Calculated properties

monoclinic Ti2Ta2Ge3Si5 (space group C2), neutral silicon vacancy defect (next to 1 Ge, 4 Si, 3 Ta and 2 Ti), 24-atom cell by r2SCAN+SOC => electronic DOS in a window of about ±0.4 eV centered on the Fermi energy 0.382 states/eV per atom
tetragonal W2RuB2 (space group P4/mbm), neutral boron vacancy defect, 30-atom cell by OFR2 => electronic DOS in a window of about ±0.4 eV centered on the Fermi energy 0.611 states/eV per atom
orthorhombic ZrAu3 (space group Pmmn), neutral interstitial gold, 32-atom cell by TASK => electronic DOS in a window of about ±0.4 eV centered on the Fermi energy 0.365 states/eV per atom
tetragonal BaAuAl6 (space group P4/mmm), gallium replacing aluminum (5-fold site), 1 in 24 by DFT-HSE06 => electronic DOS in a window of about ±0.4 eV centered on the Fermi energy 0.216 states/eV per atom